Calculated properties

formula & symmetry & system & theory & remark & result \\
\hline
Ga2AsSb & P3m1 & Si substituting for Ga (next to 3 As and 1 Sb), 1 in 18 & PBE & doubtful & ΔE$_{sub}$ 1.24 eV \\
Cs$_{2}$PtC$_{2}$ & No. 164 & (11$\bar{2}$0) surface, t$_{film}$ = 5.8 Å & PBEsol & - & surface energy γ 0.23 J/m² \\
GaAlN$_{2}$ & No. 156 & (11$\bar{2}$0) surface, t$_{film}$ = 6.3 Å & HSE06@PBE & - & calculated minimum direct band gap 3.533 eV \\
CuAl2-type Zr$_{2}$Ni & - & (101) surface, t$_{film}$ = 10.2 Å & PBE & - & electron work function 3.54 eV \\
GeSiN$_{2}$O & No. 1 & neutral Si antisite on the Ge site, supercell of 30 atoms & PBE0@PBE & - & calculated largest gap near E$_{F}$ 6.276 eV; calculated gap between the highest occupied and lowest unoccupied levels 6.276 eV \\
Zr$_{2}$CN & No. 166 & (10$\bar{1}$0) surface, t$_{film}$ = 3.8 Å & PBE & - & electron work function 2.57 eV \\
Ca$_{4}$Zr$_{4}$S$_{7}$O$_{5}$ & No. 1 & - & SevenNet-l3i5 (machine-learned potential) & doubtful: the cell and its end members may not have kept one structure & formation energy referenced to the Pnma phases of CaZrO$_{3}$ and CaZrS$_{3}$ 98.56 meV/atom \\
Ge2Si & Imma & - & r2SCAN & - & calculated minimum direct band gap 0.617 eV \\
NiCu & - & (101) slab, around 8 Å thick, {111} surface in the parent cubic setting, substitutional Ag on the outermost Cu sites & PBE & doubtful & electronic density of states near the Fermi level (within about 0.2 eV) 1.220 states/eV per atom \\
BaZrGe2 & Pmn21 & (100) surface, 3.9 Å film & PBE & - & EA 2.55 eV \\
Hf$_{4}$CN & No. 65 & (100) surface, t$_{film}$ = 11.4 Å & SevenNet-l3i5 (machine-learned potential) & - & surface energy γ 1.49 J/m² \\
Sr2TiSnO6 & C2/m & neutral Sr vacancy, 30-atom cell & r2SCAN & doubtful & total spin moment m$_{s}$ of the cell 1.998 Bohr magnetons \\